First-principles data

According to GLLB-SC, Li3Bi (P63/mmc) has a theoretical direct gap Eg,dir of 1.613 eV.
At the r²SCAN+rVV10 level, Ca₂Mn₂N (P4/mmm) (under biaxial strain of +0.5% in the (001) plane) shows a theoretical Eg of 0.00 eV.